Computed values

When the Σ51 (117)[1-10] symmetric tilt grain boundary in fcc Cu (pulled along its normal at 0 K with the lateral lattice held, 48-site bicrystal 2.5 Å across at its narrowest with boundaries 12 Å apart) is calculated with r²SCAN (remark: not checked against measurements), the change of theoretical tensile strength versus perfect crystal, same pulling direction, smallest cell is -30.8 %.

We ran PBEsol on the Σ13 (431)[-111] symmetric tilt grain boundary in bcc Mo (pulled along its normal at 0 K with the lateral lattice held, 40-site bicrystal 2.7 Å across at its narrowest with boundaries 13 Å apart) (remark: not checked against measurements) and found that its change of theoretical tensile strength versus perfect crystal, same pulling direction, smallest cell is -32.0 %.

We ran r²SCAN on the Σ3 (111)[1-10] symmetric tilt grain boundary in fluorite CoSi2 (pulled along its normal at 0 K with the lateral lattice held, 30-site bicrystal 3.8 Å across at its narrowest with boundaries 15 Å apart) (remark: not checked against measurements; a lower structure of the boundary may exist; the cell has a further fault beside this boundary; the perfect crystal has a lower magnetic state at its highest stress) and found that its change of theoretical tensile strength versus perfect crystal, same pulling direction, smallest cell is -27.8 %.

When the Σ5 (210)[001] symmetric tilt grain boundary in fcc Ir (pulled along its normal at 0 K with the lateral lattice held, 30-site bicrystal 3.9 Å across at its narrowest with boundaries 13 Å apart) is calculated with RPBE (remark: not checked against measurements; less sure, as a step didn't converge; the boundary gave way in part first, so it may depend much on the loading steps), the change of theoretical tensile strength versus perfect crystal, same pulling direction, smallest cell is -35.3 %.